| Compound | Case | Method | Remark | Result |
|---|---|---|---|---|
| Si(CH₃)(OC(CF₃)(CHC(CF₃)(O))) adsorbed on the Ru(0001) surface | - | optB88-vdW//rev-vdW-DF2 | the same calculation in rev-vdW-DF2 missed its lab check | formation energy against CH₄(g), SiH₄(g), H₂O(g), HF(g) and H₂(g) 5.90 eV |
| CH₂N(CH₂)NH₂ adsorbed on the Ir (111) facet | - | r2SCAN+rVV10//rev-vdW-DF2 | the same calculation in rev-vdW-DF2 missed its lab check | formation energy taking CH₄(g), NH₃(g) and H₂(g) as reference states 2.01 eV |
| low-density a-InGaZnO₄ (4.75 g/cm³) with interstitial H | averaged over sites, E_F = CBM, ½H₂ reference | HSE06 (relaxed in HSE06) | a learned potential made the glass; not checked against measurements | energy of formation for charge state +1 -0.45 eV; formation energy of the defect with charge -1 (non-hydride configurations excluded at charge -1) 0.63 eV |
| SiHCl₂* on mixed Ru/Si-terminated RuSi(110) (CsCl structure) | - | rev-vdW-DF2 | this method missed its lab check | formation energy taking HCl(g), SiH₄(g) and H₂(g) as reference states -3.10 eV |